Simulation summary

Q: What does HSE06 give for oxygen vacancy (V_O) in the vicinity of the HfO2/GaN(0001) interface (0.8 Å inside the a-HfO2 layer, measured from interface 1 with the Ga-face (0001) of GaN) (remark: one site in one model; a metastable level; includes a wider rearrangement of the stack; a lower structure may be missing; this method missed its lab check)?
A: The ε(+2/+1) − E_VBM, GaN is 2.02 eV.

Task: estimate the HSE06 result for an O vacancy with added H near the interface of SiO2 on the polar faces of GaN (5.8 Å into the amorphous SiO2 from interface 1, the Ga face, (0001), of GaN against SiO2) (remark: one site in one model; the passivant doesn't stay bonded at the defect; the defect moves or rebonds away from this site; this method missed its lab check).
Answer: ε(+3/+1) − E_VBM, GaN 1.96 eV

Q: What does HISS give for an Al vacancy near the interface of pseudomorphic Al0.5Ga0.5N on GaN(0001) (1.6 Å into the Al0.5Ga0.5N from interface 1, the Ga face, (0001), of GaN against Al0.5Ga0.5N, at a site bonded to 4 N) (remark: one site in one model; a metastable level in HSE06; the defect moves or rebonds away from this site; a broken-symmetry spin state; the same calculation in HSE06 missed its lab check)?
A: The ε(+2/+1) − E_VBM, GaN is 0.61 eV.

Task: estimate the HSE06 result for O on N's site with added H near the interface of Al2SiO5 on GaN(0001) (depth 4.1 Å in the GaN, Ga-polar (0001) face against Al2SiO5, interface 1) (remark: one site in one model; one charge is only metastable; its depth differs with its charge; this method missed its lab check).
Answer: ε(+2/+1) − E_VBM, GaN 3.59 eV

Task: estimate the HSE06 result for an N dangling bond (backed by two Si) near the interface of Si3N4 on the polar faces of GaN (2.5 Å into the amorphous Si3N4 from interface 2, the N face, (000-1), of GaN against Si3N4) (remark: one site in one model; this method missed its lab check).
Answer: ε(+1/0) − E_VBM, GaN 1.91 eV and ε(0/-1) − E_VBM, GaN 1.93 eV

Q: What does HISS give for V_Ga close to the coherent Al0.25Ga0.75N/GaN(0001) heterointerface, Al0.25Ga0.75N strained to GaN (1.6 Å into the GaN from interface 2 (N-face (000-1) GaN against Al0.25Ga0.75N), site bonded to 4 N) (remark: one site in one model; the defect moves or rebonds away from this site; the same calculation in HSE06 missed its lab check)?
A: The ε(+4/+3) − E_VBM, GaN is 0.47 eV and the ε(+3/0) − E_VBM, GaN is 1.11 eV.

Q: What does HSE06 give for Ca replacing Ga near the interface between an Al2O3 overlayer and GaN(0001) (depth 3.3 Å in the GaN, Ga-polar (0001) face against Al2O3, interface 1) (remark: one site in one model; a metastable level; this method missed its lab check)?
A: The ε(0/-1) − E_VBM, GaN is 0.76 eV.